Simulation summary

When P6/mmm ScB2(11-20) on I-42m Ag2BaGeS4(100) is calculated with r2SCAN+rVV10 (remark: this method failed a lab check: work of separation), the W<sub>sep</sub> is 1.68 J/m^2.